{"formula": "Ba5Nb8O18", "sg": "P4/mmm", "xc": "r²SCAN", "solar absorptance αs (flat surface) [%]": 61, "daylight transmittance at a film thickness of 200 nm [%]": 1, "middle principal plasma frequency normalised by the highest": 1}
{"formula": "InHgMgLi", "sg": "#216", "xc": "r²SCAN", "solar absorptance αs (flat surface) [%]": 31, "−ε1/ε2 at 250 nm": 3.48, "R(250 nm) [%]": 82, "daylight transmittance at a film thickness of 10 nm [%]": 7, "reflectivity difference ΔR between polarisations at λ = 250 nm [points]": 0, "middle principal plasma frequency normalised by the highest": 1}
{"formula": "B2 BePd", "sg": "#221", "xc": "r2SCAN+rVV10", "solar absorptance αs (flat surface) [%]": 32, "−ε1/ε2 at 532 nm": 0.35, "R(532 nm) [%]": 50, "daylight transmittance at a film thickness of 10 nm [%]": 40, "reflectivity difference ΔR between polarisations at λ = 532 nm [points]": 0, "middle principal plasma frequency normalised by the highest": 1}
{"formula": "YBC", "sg": "Cmcm", "xc": "r²SCAN", "solar absorptance αs (flat surface) [%]": 54, "−ε1/ε2 at 633 nm": 0.00, "R(633 nm) [%]": 45, "daylight transmittance at a film thickness of 10 nm [%]": 37, "reflectivity difference ΔR between polarisations at λ = 633 nm [points]": 19, "middle principal plasma frequency normalised by the highest": 0.85}
{"formula": "B2 CdSr", "xc": "r²SCAN", "solar absorptance αs (flat surface) [%]": 33, "−ε1/ε2 at 633 nm": 0.50, "R(633 nm) [%]": 58, "daylight transmittance at a film thickness of 10 nm [%]": 40, "reflectivity difference ΔR between polarisations at λ = 633 nm [points]": 0}
{"formula": "AlInPt", "sg": "#123", "xc": "r²SCAN", "solar absorptance αs (flat surface) [%]": 23, "−ε1/ε2 at 633 nm": 2.63, "R(633 nm) [%]": 84, "daylight transmittance at a film thickness of 10 nm [%]": 54, "reflectivity difference ΔR between polarisations at λ = 633 nm [points]": 2, "middle principal plasma frequency normalised by the highest": 1}
{"formula": "Zr2CuSb3", "sg": "P-4m2", "xc": "r²SCAN", "solar absorptance αs (flat surface) [%]": 49, "−ε1/ε2 at 633 nm": 0.00, "R(633 nm) [%]": 46, "daylight transmittance at a film thickness of 10 nm [%]": 31, "reflectivity difference ΔR between polarisations at λ = 633 nm [points]": 0, "middle principal plasma frequency normalised by the highest": 1}
{"formula": "RhMg₂", "sg": "#62", "xc": "r²SCAN", "solar absorptance αs (flat surface) [%]": 38, "−ε1/ε2 at 633 nm": 0.57, "R(633 nm) [%]": 61, "daylight transmittance at a film thickness of 10 nm [%]": 35}
{"formula": "TiO", "sg": "#189", "xc": "r2SCAN+rVV10", "solar absorptance αs (flat surface) [%]": 47, "−ε1/ε2 at 633 nm": 0.00, "R(633 nm) [%]": 52, "reflectivity difference ΔR between polarisations at λ = 633 nm [points]": 0}
{"formula": "WTiC₂", "sg": "#166", "xc": "r²SCAN", "solar absorptance αs (flat surface) [%]": 40, "−ε1/ε2 at 450 nm": 0.00, "R(450 nm) [%]": 38, "reflectivity difference ΔR between polarisations at λ = 450 nm [points]": 2}
{"formula": "BiSnMgBa", "sg": "#139", "xc": "r2SCAN+rVV10", "solar absorptance αs (flat surface) [%]": 56, "−ε1/ε2 at 555 nm": 0.00, "R(555 nm) [%]": 31, "daylight transmittance at a film thickness of 10 nm [%]": 48, "reflectivity difference ΔR between polarisations at λ = 555 nm [points]": 12, "middle principal plasma frequency normalised by the highest": 1}
{"formula": "Pt8Si", "sg": "Cmmm", "xc": "r²SCAN", "solar absorptance αs (flat surface) [%]": 28, "−ε1/ε2 at 633 nm": 0.77, "R(633 nm) [%]": 71, "daylight transmittance at a film thickness of 10 nm [%]": 22, "reflectivity difference ΔR between polarisations at λ = 633 nm [points]": 4, "imaginary part of the interband dielectric function averaged over 800–2500 nm": 50.5}